With HSE06, we obtain for VRuCoPd in Pmmm a DOS within ~0.2 eV of E_F of 0.339 states/eV per atom, an average Fermi velocity of 5.760 10⁵ m/s, a shear modulus (VRH average) of 154.3 GPa, an E_Hill of 388.9 GPa, an isotropic Poisson ratio (VRH) of 0.260 and a v_L (polycrystal) of 6.734 km/s.
Calculations on Cu2CoAl3 in P4/mmm with HSE06 yield a DOS within ~0.2 eV of E_F of 0.120 states/eV per atom, an electron spin polarization in an energy window around E_F of 15.00 % and a largest local spin magnetic moment μ_spin of 1.075 μB.
Calculations on AgCuMn₄Pt₂ in No. 21 (under biaxial strain of +1% in the (001) plane) with PBEsol yield a DOS within ~0.2 eV of E_F of 0.423 states/eV per atom, an electron spin polarization in an energy window around E_F of -1.24 %, a largest local spin magnetic moment μ_spin of 3.505 μB, a strain energy per atom of 2.769 meV/atom and an average in-plane stress (tensile positive) of 3.214 GPa.
Calculations on Ge₂RuV₅ in No. 115 with OFR2 yield a DOS within ~0.2 eV of E_F of 0.544 states/eV per atom.